When La6Mg23Te (Fm-3m) is calculated with r2SCAN meta-GGA, the states at the Fermi level is 0.60 per eV per atom.
We ran r2SCAN meta-GGA on AcCuOS (P4/nmm) and found that its bulk modulus is 85 GPa.
When Ca4AgInN2 (Amm2) is calculated with r2SCAN meta-GGA, the interband ε2 (0.5 eV) is 33, the interband ε2 (0.75 eV) is 23, the interband ε2 (1 eV) is 16, the interband ε2 (1.25 eV) is 8.1, the interband ε2 (1.5 eV) is 9.6 and the interband ε2 (2 eV) is 9.1.
We ran r2SCAN+rVV10 on PtTeSe (P3m1) and found that its electrons per atom (filled shells, Se 4p) is 4.4 and its band centre from the Fermi level (filled shells, Se 4p) is -3.95 eV.
We ran r2SCAN meta-GGA on CuSnAs2 (Pmn21) and found that its resistivity times mean free path along worst axis is 31.5 ×10⁻¹⁶ Ω m².
When CsBiF6 (R-3) is calculated with r2SCAN meta-GGA, the electron density of states mass is 1.3 m_e, the effective density of conduction states at 300 K is 3.8e+19 per cm³, the hole mass is 20 m_e, the hole density of states mass is 30 m_e, the effective density of valence states at 300 K is 4.1e+21 per cm³ and the distance to the next valence band is 0.00 eV.
We ran r2SCAN meta-GGA on PdAg6Au12 (R-3) and found that its field gradient Vzz (Pd) is 2.10 ×10²¹ V/m², its field gradient's asymmetry (Pd) is 0.00, its quadrupole coupling size (Pd) is 33.5 MHz, its highest NQR line (Pd) is 10.1 MHz, its field gradient Vzz (Ag) is 1.15 ×10²¹ V/m² and its field gradient's asymmetry (Ag) is 0.22.
We ran r2SCAN meta-GGA on Co2Rh5Pt5 (C2/m) and found that its mean Bader charge (Co) is 0.66 e, its mean Bader charge (Rh) is 0.08 e and its mean Bader charge (Pt) is -0.34 e.
When Ce3Rh4Si4 (Immm) is calculated with r2SCAN meta-GGA, the magnetisation is 0.14 T and the spin polarisation at Fermi level is 51 %.
When NbVCAs (P63mc) is calculated with r2SCAN meta-GGA, the quadrupole coupling size (As) is 50.2 MHz and the highest NQR line (As) is 25.1 MHz.
We ran r2SCAN+rVV10 on Rb2NaAmI6 (R-3m) and found that its volume is 45.2 Å³/atom.
We ran r2SCAN meta-GGA on LaFe2Co2B (Cmm2) and found that its field gradient Vzz (B) is -0.08 ×10²¹ V/m², its field gradient's asymmetry (B) is 0.11, its quadrupole coupling size (B) is 0.075 MHz and its highest NQR line (B) is 0.038 MHz.
We ran r2SCAN+rVV10 on Pd2CrSe6 (C2/m) and found that its magnetisation is 0.17 T and its spin polarisation at Fermi level is 29 %.
We ran r2SCAN+U on Na2Ni3(PO4)2(OH)2 (C2/m) and found that its elastic constant (C44) is 50.9 GPa, its elastic constant (C55) is 32.7 GPa, its elastic constant (C66) is 32.4 GPa, its elastic constant (C15) is 8.6 GPa, its elastic constant (C25) is -6.7 GPa and its elastic constant (C35) is -16.2 GPa.
We ran r2SCAN meta-GGA on CuZn4Ga (I4/mcm) and found that its electrons per atom (filled shells, Ga 4p) is 3.4 and its band centre from the Fermi level (filled shells, Ga 4p) is -3.70 eV.
When Na2CeMnSe4 (P2/m) is calculated with r2SCAN shifted to the HSE06 gap, the refractive index at 589 nm (at 9° from a) is 2.09, the refractive index at 589 nm (nearly perpendicular to the ab plane) is 2.45 and the refractive index at 589 nm (along b) is 2.54.